Calculated properties

1. antipolar o-HfO2 (Pbca) with 12.5% Ho cation substitution compensated by 3.12% vacancies on the O sublattice, stress-free, one quasi-random Hf28Ho4O62 cell: DFT (r2SCAN) (remark: not checked against measurements) shortest lattice parameter of the pseudocubic cell 5.055 Å, intermediate pseudocubic lattice parameter 5.123 Å, max(apc, bpc, cpc) 5.255 Å
2. Hf0.5Zr0.5O2 in the monoclinic P21/c structure, Ca content 3.12% of cation sites, oxygen-vacancy content 1.56% compensating and 1.56% uncompensated, per oxygen site, stress-free, one quasi-random Zr16Hf15CaO62 cell: hybrid DFT (HSE06) (remark: not checked against measurements) shortest lattice parameter of the pseudocubic cell 5.147 Å, intermediate pseudocubic lattice parameter 5.187 Å, max(apc, bpc, cpc) 5.318 Å